Computed values

We ran DD-PBE0 on HSE06 geometries on Li on Ga's site next to Mn on Ga's site in wurtzite GaN in P63mc (charge +1, spin 1/2, about Cs symmetry, nucleus: Ga with 4 N at 1.93 to 1.95 Å, 5.19 Å from the atom with the most spin) (remark: the ground state is unsure; may not be the lowest state of this charge; may be spin-contaminated; the isotropic part lacks core polarization) and found that its ⁶⁹Ga isotropic hyperfine coupling is 93.4 MHz and its b(⁶⁹Ga) (axial hf term, A∥ = a + 2b) is -1.35 MHz.